First-principles data

transition-state theory on optB88-vdW//r²SCAN+rVV10 gives the reaction [C6H6N]* + Hf(MeCp)2Me2 → Me* + [C6H6N]Hf(MeCp)2Me (Hf(MeCp)2Me2 = dimethylbis(methylcyclopentadienyl)hafnium) at a full inhibitor layer of aniline (bound by aniline + OH* → C6H6N* + H2O; 4.2 per nm²) on amorphous HfO2 surface with an OH density of 6.7 nm⁻² (in-plane cell area 1.19 nm², pressure of the gas 10 Pa) (remark: not checked against measurements; one patch of a glass that a learned potential made; with estimated vibrations) a −kB d ln k_des/d(1/T) of the gaseous product at 250 °C of 1.43 eV and a lg(k_des/s⁻¹) for gaseous product desorption, T = 250 °C of 6.1.
transition-state theory on rev-vdW-DF2//r²SCAN+rVV10 predicts that the reaction O-H* + SiH3Cl → O-SiH3* + HCl on amorphous SiO2 with 4.1 OH per nm² (1.45 nm² cell, gas at 10 Pa) (remark: not checked against measurements; one patch of a glass that a learned potential made; the reference surface relaxed to a lower form; the slab has a lower form) has a −kB d ln k_des/d(1/T) of the gaseous product at 250 °C of 0.31 eV and a lg(k_des/s⁻¹) for gaseous product desorption, T = 250 °C of 12.2.
transition-state theory on HSE06-D3(BJ)//r²SCAN+rVV10 predicts that the reaction O-H* + SiHCl3 → O-SiHCl2* + HCl on amorphous Al2O3 with 7.2 OH per nm² (1.11 nm² cell, gas at 10 Pa) (remark: not checked against measurements; one patch of a glass that a learned potential made; other bonds change too; the slab has a lower form) has a −kB d ln k_des/d(1/T) of the gaseous product at 250 °C of 0.36 eV and a lg(k_des/s⁻¹) for gaseous product desorption, T = 250 °C of 11.3.
transition-state theory on optB88-vdW//r²SCAN+rVV10 predicts that the reaction Co(CO)3(NO) → Co(CO)2(NO)* + CO on amorphous Si3N4 with 4.3×10¹⁴ cm⁻² NH2 and 4.3×10¹⁴ cm⁻² NH (in-plane cell area 1.16 nm², pressure of the gas 10 Pa) (remark: not checked against measurements; its edge-sharing tetrahedra may be unusually reactive; one patch of a glass that a learned potential made; the slab has a lower form) has a −kB d ln k_des/d(1/T) of the gaseous product at 250 °C of 0.18 eV and a lg(k_des/s⁻¹) for gaseous product desorption, T = 250 °C of 12.2.
transition-state theory on r²SCAN+rVV10 predicts that the reaction [C4H9S]* + MoO2Cl2 → Cl* + [C4H9S]MoO2Cl at a full inhibitor layer of butanethiol (bound by BuSH → C4H9S* + ½ H2; 6.1 per nm²) on clean cobalt (0001) surface (in-plane cell area 1.47 nm², pressure of the gas 10 Pa) (remark: not checked against measurements; the separated products may be too high; with estimated vibrations) has a −kB d ln k_des/d(1/T) of the gaseous product at 400 °C of 0.76 eV, a log10 of the product desorption prefactor in s⁻¹ (400 °C) of 18.8 and a lg(k_des/s⁻¹) for gaseous product desorption, T = 400 °C of 13.1.
transition-state theory on ωB97M-V//r²SCAN+rVV10 gives the reaction O-H* + Hf(OiPr)4 → O-Hf(OiPr)3* + iPrOH (Hf(OiPr)4 = tetraisopropoxohafnium) on amorphous WO3 with 4.1 OH per nm² (a model of tungsten's native oxide) (1.46 nm² cell, gas at 10 Pa) (remark: not checked against measurements; an upper limit; one patch of a glass that a learned potential made; other bonds change too) a −kB d ln k_des/d(1/T) of the gaseous product at 250 °C of 1.22 eV and a lg(k_des/s⁻¹) for gaseous product desorption, T = 250 °C of 6.7.
transition-state theory on ωB97M-V//r²SCAN+rVV10 gives the reaction O-H* + Hf(MeCp)2Me2 → O-Hf(MeCp)2Me* + CH4 (Hf(MeCp)2Me2 = dimethylbis(methylcyclopentadienyl)hafnium) on amorphous Ta2O5 with 4.7 OH per nm² (1.27 nm² cell, gas at 10 Pa) (remark: not checked against measurements; one patch of a glass that a learned potential made; the slab has a lower form) a −kB d ln k_des/d(1/T) of the gaseous product at 250 °C of 0.16 eV and a lg(k_des/s⁻¹) for gaseous product desorption, T = 250 °C of 11.6.
transition-state theory on rev-vdW-DF2//r²SCAN+rVV10 gives the reaction N-H* + MoO2Br2 → N-MoO2Br* + HBr on NH2/NH3-terminated AlN(0001), with NH2 on 3/4 and NH3 on 1/4 of the topmost Al atoms (in-plane cell area 1.00 nm², pressure of the gas 10 Pa) (remark: not checked against measurements; the adsorbed by-product has given its proton to another atom; the polar slab has an unscreened field) a −kB d ln k_des/d(1/T) of the gaseous product at 250 °C of 0.41 eV and a lg(k_des/s⁻¹) for gaseous product desorption, T = 250 °C of 11.9.